Computed values

the reaction Co(tmeda)* → Co(CH3N(CH3)CH2CHN(CH3)CH3)* + H* on Si-terminated CoSi2(111), tmeda: tetramethylethylenediamine
functional: r2SCAN+rVV10//rev-vdW-DF2
remark: this method puts whole depositions too far uphill
reaction energy (each species adsorbed separately): -0.18 eV

titanium in No. 194, silicon interstitial (Si_i)
functional: r2SCAN meta-GGA
remark: not checked against measurements
solution energy (against bulk Si): 0.83 eV

bare Si(100), with buckled dimers (p(2×2)), one impact of a neutral 5 eV H atom, incident along the normal, aimed at a point 0.1 Å from the highest Si atom, on a line that passes 0.10 Å from Si at the top and 1.82 Å from Si 1.4 Å below the top, slab at 0 K, at the moment of the greatest force on the projectile
functional: r2SCAN molecular dynamics
remark: one trajectory, not a mean
force on the projectile: 40.8 eV/Å
distance from the projectile to the nearest Si atom: 0.91 Å
depth of the projectile (below the host's highest atom, negative above it): -0.90 Å
kinetic energy of the projectile: 0.12 eV

Cu/Rh(111) (single Cu adatom, 0.25 ML C)
functional: DFT (PBEsol)
remark: the added element's arrangement is assumed
distance to the nearest C atom (at its lowest site): 1.90 Å
height above the clean surface's outermost atom (at its lowest site): 0.93 Å
Bader charge (at its lowest site): 0.41 e
magnitude of its Hirshfeld spin moment (at its lowest site): 0.00 μB

aqueous-phase reaction between Br2 and SiF2(SiH3)2 forming SiF2Br(SiH3) and SiH3Br, undissociated solutes at 1 mol L⁻¹ in pure water, no explicit solvent molecules
functional: r2SCAN-D4/SMD//B3LYP-D4
remark: checked against only a few measurements
Gibbs energy of reaction at 25 °C: -293.1 kJ/mol

Cl-Ge(100) surface (2×1, 1 Cl on each dimer atom), etch step (*Ge)2(*GeCl)GeCl + H2O(g) → (*Ge)2GeCl(OH) + *GeHCl (H2O breaking the Ge-Ge dimer bond), 1.28 nm² slab model
functional: r2SCAN+rVV10
remark: this method missed its lab check on barriers
activation barrier (from the adsorbed state): 1.27 eV
transition-state energy (relative to the separated reactants): 0.86 eV
reverse barrier: 0.31 eV
overall barrier (largest rise from any state to a later one): 1.27 eV

ditungsten nitride in No. 141, DFT-r2SCAN optimised crystal structure
functional: DFT (PBEsol)
remark: the lattice has imaginary phonons at 295 K in one or more functionals
ballistic conductance per area (across the (001) plane): 0.754 ×10¹⁵ S/m²
ballistic conductance per area (across the (100) plane): 0.908 ×10¹⁵ S/m²
ballistic conductance per area (across the (110) plane): 0.905 ×10¹⁵ S/m²
ballistic conductance per area (across the (101) plane): 0.895 ×10¹⁵ S/m²
ballistic conductance per area (across the (111) plane): 0.902 ×10¹⁵ S/m²

Gd,F-codoped polar orthorhombic ZrO2 (Pca2₁) with Gd on 3.12% of cation sites and F on 1.56% of anion sites, zero stress, one Zr31GdO63F special quasirandom structure (SQS)
functional: DFT-LDA
remark: not checked against measurements
lattice constant a: 5.222 Å
lattice constant b: 5.028 Å
lattice constant c: 5.045 Å

bare W(110) surface, reaction phenol → OPh* + H* (by O-H scission), slab cell with a surface area of 1.13 nm²
functional: optB88-vdW//r2SCAN+rVV10
remark: r2SCAN+rVV10 missed its lab check on barriers
activation barrier (from the adsorbed state): 0.33 eV
transition-state energy (relative to the separated reactants): -2.06 eV

PtSiY in No. 62, at the r2SCAN equilibrium geometry, lattice constants ordered b < a < c
functional: DFT (PBEsol)
ballistic conductance per area (across the (001) plane): 0.374 ×10¹⁵ S/m²
ballistic conductance per area (across the (100) plane): 0.389 ×10¹⁵ S/m²
ballistic conductance per area (across the (010) plane): 0.592 ×10¹⁵ S/m²
ballistic conductance per area (across the (110) plane): 0.539 ×10¹⁵ S/m²
ballistic conductance per area (across the (101) plane): 0.382 ×10¹⁵ S/m²
ballistic conductance per area (across the (011) plane): 0.556 ×10¹⁵ S/m²

N2* dissociation into 2 N* on the Si-terminated IrSi(011) surface (lattice parameters b < a < c)
functional: harmonic transition-state theory on RPBE//rev-vdW-DF2
remark: a much lower path may exist
log10 of the forward rate constant in s⁻¹ (200 °C): -27.9
log10 of the forward rate constant in s⁻¹ (300 °C): -21.5
log10 of the forward rate constant in s⁻¹ (400 °C): -16.9
log10 of the backward rate constant in s⁻¹ (300 °C, per site at unit coverages): 1.5
log10 of the reaction probability per collision from the gas (300 °C): -35.2

non-crystalline SiCN hydrogenated to 39 at.% H (cell formula Si36N22C28H54), reaction Si-CH3 + H2O → Si-OH + CH4 of one molecule with one Si-CH3 bond, one typical bond, r = 1.86 Å, θ(Si–C–X) = 110°/110°/113°, nearest neighbors of attacked Si: 2 N and 2 C, of leaving C: 3 H and 1 Si
functional: rev-vdW-DF2 on r2SCAN+rVV10 geometries
remark: barely checked against measurements; the glass is a bond-switching model; probably about 0.2 eV too low, to judge by coupled cluster on molecules
transition-state energy (relative to the free gas and the empty glass): 1.74 eV
activation barrier (from the molecule's lowest state beside the bond): 2.21 eV

gas-phase fragmentation of the TaI anion to I⁻ and neutral Ta
functional: ωB97M-V//ωB97X-D3(BJ)
remark: not checked against measurements; includes a large, rough spin-orbit shift; an atom's spin-orbit lowering may be too small
dissociation energy at 0 K: 1.18 eV

copper–yttrium neutral-atom pair in isolation, lowest electronic state found, relative to the separated-atom limit
functional: scalar-relativistic LDA
remark: not checked against measurements
interaction energy (2 Å apart): -1.340 eV
interaction energy (2.2 Å apart): -2.384 eV

low-density non-crystalline InGaZnO4 (mass density 5.53 g/cm³), O atom (bonded to 1 In and 2 Zn; 3.83 Å from the defect) at interstitial H (charge +1; as a hydroxyl; nearest metals Ga at 2.5 Å, In at 2.7 Å, In at 2.7 Å, In at 2.8 Å and Zn at 3.1 Å)
functional: LAK on r2SCAN geometries
remark: such values missed their lab check; a learned potential made the glass
quadrupole coupling C_Q of ¹⁷O: 4.21 MHz

bare Co(0001), ordered monolayer of the amine C4H11N (R-NH2 → RNH2*, R = butyl)
functional: rev-vdW-DF2
remark: this kind of calculation missed its lab check
packing density with the lowest energy per molecule (out of 3.81, 4.76 and 5.44): 3.81 molecules/nm²

Al2CaGa2 in No. 139, DFT-r2SCAN optimised crystal structure
functional: r2SCAN + spin-orbit coupling
product ρλ of resistivity and mean free path (constant mean free path, along a): 15.5 ×10⁻¹⁶ Ω m²
product ρλ of resistivity and mean free path (constant mean free path, along c): 32.4 ×10⁻¹⁶ Ω m²
product ρλ of resistivity and mean free path (constant mean free path, from the conductivity's mean over directions): 18.7 ×10⁻¹⁶ Ω m²

rutile TiO2 with 2 Al for Ti and 1 O vacancy in 8 formula units, lowest arrangement found, (110) film at +1% biaxial strain, space group Cm
functional: HSE06 on r2SCAN+rVV10 geometries
remark: not checked against measurements
theoretical band gap: 3.81 eV

an O vacancy near the interface of amorphous Al2O3 on amorphous InGaZnO4, 0.6 Å into the amorphous Al2O3 from interface 1
functional: TASK
remark: one site in one model; shallow levels aren't counted; a lower structure may be missing
stable charge across the gap of amorphous InGaZnO4: 2 e

reaction TiCp2* → Ti(Cp)* + (Cp)* on Al-terminated Al3Ti(110)
functional: harmonic transition-state theory on r2SCAN+rVV10//rev-vdW-DF2
remark: the same calculation in rev-vdW-DF2 missed its lab check on barriers; a bond is so stretched that an adsorbate may be little more than its pieces
log10 of the forward rate constant in s⁻¹ (200 °C): 12.1
log10 of the forward rate constant in s⁻¹ (300 °C): 12.2
log10 of the forward rate constant in s⁻¹ (400 °C): 12.3

boron-doped wurtzite AlN (4.17% of cation sites), no applied stress, one quasirandom Al46B2N48 supercell, lowest-energy route found for polarity inversion of 48 f.u., path unconstrained
functional: r2SCAN meta-GGA
remark: not checked against measurements
switching barrier: 83.6 meV per formula unit

outward N diffusion at the Si-terminated (112) surface of tetragonal MoSi2, least strongly bound atom of the N adlayer (4.8 nm⁻², 4 per cell), from its lowest-energy site within 2.15 Å below the surface to its lowest-energy adsorption site, other adatoms remaining on the surface
functional: BEEF-vdW on rescaled rev-vdW-DF2 geometries
remark: not checked against measurements
overall barrier (without zero-point energy): 0.38 eV

gaseous HiPr-amd, name: N,N'-diisopropylacetamidine
functional: binary-encounter-Bethe (BEB) theory on Hartree-Fock orbitals with an ωB97M-V threshold
remark: not checked against measurements
electron-impact ionization rate coefficient (Maxwellian electrons, kT = 2 eV): 6e-16 m³/s
electron-impact ionization rate coefficient (Maxwellian electrons, kT = 3 eV): 4.4e-15 m³/s
electron-impact ionization rate coefficient (Maxwellian electrons, kT = 5 eV): 2.9e-14 m³/s
electron-impact ionization rate coefficient (Maxwellian electrons, kT = 10 eV): 1.6e-13 m³/s

aqueous-phase reaction of OH⁻ with Si(SiH3)(OH)F-SiH3 (Si cluster model) that breaks the Si-Si bond, 1 M etchant, 3 more waters treated explicitly, associative channel
functional: r2SCAN-D4/SMD//B3LYP-D4
remark: this method missed its lab check; the change with temperature is unreliable
log10 of the Eyring rate per bond in s⁻¹ (80 °C, 1 mol/L of etchant): 6.8

trivalent Si center back-bonded to two Si atoms and one O atom near the interface of Si(001)/SiO2/HfO2, 0.6 Å into the Si from interface 1, the upper (001) face of Si against SiO2, total charge 0, reaction: Si-H + H2O → Si-OH + H2
functional: HISS + transition-state theory with a kT/h prefactor
remark: one path at one site in one model; the molecule starts bonded to another atom; not checked against measurements
log10 of the zero-point-corrected forward rate per second (at 125 °C): -32.8
log10 of the zero-point-corrected forward rate per second (at 400 °C): -13.9

amorphous SiO2 surface model (OH coverage = 4.1 nm⁻²), band of the bend of OH bonded to Si (mixed with the Si-O stretch of OH bonded to Si; motion of the slab's own bonds; the 4th highest in wavenumber of 4 such; 3 modes per cell), A_cell = 1.5 nm²
functional: r2SCAN+rVV10
remark: such values missed their lab check in r2SCAN+rVV10; one small patch, and a learned potential made the glass; less sure, as it couples to atoms that were held
harmonic wavenumber of the band's lowest mode: 838 cm-1
harmonic wavenumber of the band's highest mode: 894 cm-1
harmonic wavenumber (as seen by a field normal to the surface): 871 cm-1
harmonic wavenumber (as seen by a field parallel to the surface): 854 cm-1

selenium-doped penta-PdSe2 monolayer, selenium on the palladium site, free-standing
functional: rev-vdW-DF2
remark: not checked against measurements
formation energy when neutral (from solid Se and fcc Pd): 1.15 eV
formation energy when neutral (Se-rich): 0.77 eV
formation energy when neutral (Pd-rich): 1.34 eV

a free-standing (001) film of 2 cation layers cut from monoclinic (P21/c) HfO2, in-plane lattice relaxed, with areas as cut, bare
functional: r2SCAN+rVV10
remark: not checked against measurements; the film left that phase as it relaxed, and what it became depends on the search
spacing between cation layers 1 and 2 (counted from the surface, mean of both faces): 2.389 Å

zinc-blende boron nitride, molybdenum atom occupying a boron lattice site (Mo_B), defect density 1e20 cm-3, +1 charge state, 2 unpaired spins, electron-phonon scattering not included
functional: PBEsol (partly with r2SCAN force constants) + T-matrix and Boltzmann transport
remark: the same calculation in r2SCAN missed its lab check on dopants that give free carriers; the defect's scattering is probably a little low; leaves out scattering by the defect's spin or reorientation; from a small supercell, whose images affect the defect strongly
mean phonon-defect scattering rate from the force-constant change alone (3 THz): 0.72 ns⁻¹
mean phonon-defect scattering rate from the force-constant change alone (4 THz): 2.7 ns⁻¹
mean phonon-defect scattering rate from the force-constant change alone (6 THz): 28 ns⁻¹
mean phonon-defect scattering rate from the force-constant change alone (8 THz): 330 ns⁻¹
mean phonon-defect scattering rate from the force-constant change alone (12 THz): 140 ns⁻¹
mean phonon-defect scattering rate from the force-constant change alone (16 THz): 120 ns⁻¹

TiO2 in the rutile structure with Zn on 1 of the Ti sites and F on 2 of the O sites in 8 formula units, energetically most favorable arrangement found, stress-free cell (C2/m)
functional: DFT (PBEsol)
remark: not checked against measurements
lowest zone-center optical phonon (24-atom cell, no LO-TO splitting): 45 cm-1
highest zone-center optical phonon (24-atom cell, no LO-TO splitting): 791 cm-1

hydrogenated amorphous silicon carbonitride (SiCN:H) with 21% H (modelled as Si46N32C26H28), one NH3 molecule, at one cell's bottleneck, in a ring of 11 Si, 5 C and 6 N atoms, centred 1.79 Å from the nearest atom of the undisturbed glass, closest contact H to N 1.85 Å
functional: rev-vdW-DF2 on r2SCAN+rVV10 geometries
remark: not checked against measurements; the glass is a bond-switching model; for the intact gas, which may also react with the glass
barrier to permeation (highest point of the easiest path through the glass, relative to the free gas): 0.50 eV

RhAl in Pm-3m, F migration by the interstitial mechanism, under 1 bar of F2, as if the solution stayed dilute and no compound formed
functional: PBEsol + harmonic transition-state theory on rescaled r2SCAN geometries and vibrations
remark: not checked against measurements
log10 of the permeability in atoms/(m s) (100 °C): -2.4
log10 of the permeability in atoms/(m s) (400 °C): 6.8
log10 of the permeability in atoms/(m s) (800 °C): 11.1